formula  symmetry  case  method  remark  near-Fermi-level density of states (DOS, window half-width ≈ 0.4 eV) [states/eV per atom]
Ti₂Pd₂Au₂InAl  P4̄m2  neutral Au-on-Ti antisite defect (8-fold site), 32-atom host supercell  rev-vdW-DF2  doubtful: the average over energy may be far from the value at the Fermi level itself, and can even change the other way  0.605
Nb₄W₃  R3̄m  Ta atom occupying a Nb lattice site (next to 5 Nb and 3 W), substitution level 1/16  DFT-r2SCAN  -  0.834
Mg₃Au₂Zn  P4/mmm  -  DFT-r2SCAN  doubtful  0.253
CuAsSe  Pnma  -  DFT-r2SCAN  -  0.129
Y₆As₂SbBi₃  P1̄  neutral Y vacancy (next to 3 As and 3 Bi), 36-atom host supercell  DFT-r2SCAN  -  0.252
CuCoNiS₄  Imma  neutral Cu vacancy, 28-atom host supercell  DFT-r2SCAN  -  0.374
Ba2Al2P2O  I4/mmm  -  DFT-PBEsol  -  0.426
LaPdP  P63/mmc  -  HSEsol+SOC  doubtful  0.210
Cr3Si-type Nb₃Si  -  -  rVV10  -  1.128
TiPd₂  I4/mmm  Ge atom occupying a Pd lattice site, substitution level 1/18  optB88-vdW  -  0.589
GeSi8C3  Pmm2  -  DFT-r2SCAN  -  0.087
VW₂Si₆  I4/mmm  Ta atom occupying a vanadium lattice site, substitution level 1/4  DFT-PBEsol  -  0.243
BaCaLa₂Rh  P2/m  Sc atom occupying a Ca lattice site, substitution level 1/6  DFT-PBEsol  -  1.176
Ba₅Ga₂Al₃Sn  P6̄m2  -  MS0  -  0.425
Hf₂Nb₂C₃  P1̄  -  DFT-r2SCAN  -  0.307
LaCu₄P₃  P4/mmm  C atom occupying a P lattice site (4-fold site), substitution level 1/12  DFT-PBEsol  -  0.335